Calculated properties

According to DFT (PBEsol), HfTaMoC3 (hafnium tantalum molybdenum carbide) (space group P-3m1) has a mean atomic volume of 11.1 Å³/atom. At the DFT (LDA) level, SnPtS4 (tin platinum sulfide) (space group P3m1) (+0.8% (0001) biaxial strain) shows a mean atomic volume of 19.9 Å³/atom. According to DFT (PBEsol), TaSTe (space group F-43m) has a mean atomic volume of 23.7 Å³/atom. At the DFT (PBE) level, CrFe2Al (space group Fm-3m) (remark: doubtful: the cell isn't fully relaxed) shows a mean atomic volume of 11.3 Å³/atom.